First-principles data

According to r2SCAN, NbNiRhZn (No. 216) has an atomic volume of 14 Å^3/atom.
At the r2SCAN level, dirubidium trimolybdate (Rb2Mo3O10) (No. 15) shows a Pugh ratio (K/G) of 2.39, a compressional wave velocity of 3.04 km/s, a vt of 1.58 km/s, an average speed of sound of 1.77 km/s, a ΘD of 202 K and a κL,min of 0.51 W/(m K).
According to r2SCAN, V5Mn4Pd (No. 123) has a spontaneous magnetization of 0.096 T and a spin polarization ratio at the Fermi level of 24 %.
At the r2SCAN+rVV10 level, Rb2NaAgBr4 (Imma) shows a m*h,b of 1.0 m_e, a hole mass along the a-axis of 3.6 m_e and a c-axis hole mass mh,c of 21 m_e.
At the r2SCAN+U shifted to the HSE06 gap level, Ba2UMoO6 (No. 225) shows an absorption coefficient at 589 nm from direct transitions of 0.00 per μm and an ideal solar cell efficiency for a 0.5 μm thick absorber with direct absorption only of 9.6 %.
At the r2SCAN level, LaMg2Au4Zn (No. 166) shows a formation enthalpy of -0.6 eV atom⁻¹.
At the r2SCAN level, Na6HfF12 (No. 2) shows a minimum hafnium–fluorine bond distance d_min of 1.99 Å, a dNN(F–F) of 2.00 Å and a minimum sodium–fluorine bond distance d_min of 2.16 Å.
According to r2SCAN+rVV10, RbEuBi (P4/nmm) has a local magnetic moment on Eu of 6.93 μB and a local magnetic moment on Bi of -0.07 μB.
At the r2SCAN level, SrMgAg2 (No. 194) shows a stiffness coefficient c11 of 75.2 GPa, a stiffness coefficient c12 of 36.1 GPa, a stiffness coefficient c13 of 20.2 GPa, a stiffness coefficient c33 of 39.3 GPa and a stiffness coefficient c44 of 15.9 GPa.
According to r2SCAN, CaMg2Si2 (I4/mmm) has a formation enthalpy of -0.3 eV atom⁻¹.
According to HSE06, Cs4RbKAs2 (No. 187) has a calculated energy band gap of 0.6 eV.
According to HSE06, LaAgTe2 (P21/c) has a calculated smallest valence-to-conduction band separation at the same k-point of 1.95 eV, a calculated fundamental gap including spin–orbit effects of 1.73 eV and a calculated Eg^dir (with SOC) of 1.73 eV.
At the r2SCAN level, SrLa3O4Se3 (No. 38) shows an orbital-resolved DOS at EF for Sr 4d (eV⁻¹ per Sr atom) of 0.014, an orbital-resolved DOS at EF for La 5d (eV⁻¹ per La atom) of 0.021, an orbital-resolved DOS at EF for La 4f (eV⁻¹ per La atom) of 0.009, an orbital-resolved DOS at EF for O 2p (eV⁻¹ per O atom) of 0.014 and an orbital-resolved DOS at EF for Se 4p (eV⁻¹ per Se atom) of 0.46.
According to r2SCAN, BeZnSn2As4 (No. 82) has a Zn 3d orbital occupancy per atom of 10, an occupied Zn 3d band center relative to the valence band maximum of -6.98 eV, a Sn 5s orbital occupancy per atom of 1.3, an occupied Sn 5s band center relative to the valence band maximum of -7.96 eV, a Sn 5p orbital occupancy per atom of 2.2 and an As 4s orbital occupancy per atom of 1.6.
At the r2SCAN level, Sr2ZrPt4Ga3 (No. 115) shows a volume-specific absorption cross-section σ_abs/V of a small sphere in H₂O (400–700 nm) of 21 μm²/μm³ and a volume-specific absorption cross-section σ_abs/V of a small sphere in H₂O (700–1350 nm) of 6.1 μm²/μm³.
According to r2SCAN+rVV10, Sr2PaScBi4 (P2/m) has an average Bader volume per Sr atom of 21.2 Å^3, an average Bader volume per Pa atom of 24.5 Å^3, an average Bader volume per Sc atom of 13.6 Å^3 and an average Bader volume per Bi atom of 47.2 Å^3.